First-principles data

We ran PBEsol on a La_Sc center in a sheet of scandium indium sulfide ScInS3 (1/4 substitution) (remark: doubtful) and found that its ionization potential is 6.36 eV. When a (001) slab of powellite (CaMoO4) (film 5.7 angstroms in thickness) is calculated with HSE06, the ionization potential is 8.45 eV. When a (001) slab of InNaO6Si2 [C2/c, monoclinic] (film 7.7 angstroms in thickness) is calculated with HISS, the ionization potential is 7.32 eV. When the (100) surface of K2CdSnS4 [I-4] (14.5 Å film) is calculated with LDA, the ionization potential is 5.57 eV. When a (11-20) slab of potassium sodium cadmium antimonide KNaCd2Sb2 [P-3m1, trigonal] (film 4.8 angstroms in thickness) is calculated with r2SCAN, the ionization potential is 3.89 eV. We ran HSEsol on an isolated sheet of Mo3S5Te (remark: doubtful) and found that its ionization potential is 5.67 eV. When a (010) slab of Ag2HgSe3SiTe [Cm, monoclinic] (film 16.7 angstroms in thickness) is calculated with r2SCAN, the ionization potential is 5.80 eV. We ran vdW-DF3-opt2 on a (100) surface slab of AsBa2MgSb (~10 Å thick, indexed on the ordered crystal's axes, outermost Ba replaced by Sr) and found that its ionization potential is 3.87 eV.